Simulation summary

* amorphous InGaZnO4, 12 O atoms (those within 4 Å of the defect) at an O vacancy (charge +2; the missing O was bonded to 1 In, 1 Ga and 2 Zn; nearest metals Zn at 1.9 Å, Ga at 2.0 Å, Zn at 2.4 Å, In at 2.5 Å and Ga at 3.2 Å): r2SCAN (remark: not checked against measurements; a learned potential made the glass; without the cell's charged background, about 0.2 eV higher per unit of positive charge) average initial-state O 1s BE shift vs. the same atoms in the defect-free cell 0.11 eV